compound, symmetry, case, method, result
Mg4GeSiO8, F-43m, -, DFT-PBE, calculated smallest direct gap 4.030 eV
ScAlO3, -, two-dimensional (2D) nanosheet, DFT-PBEsol, mean nearest-neighbour distance 1.901 Å; z_max − z_min of the atomic positions 4.471 Å; unit-cell parameter a 3.111 Å; average Sc-site bond length (4 nearest neighbors) 1.927 Å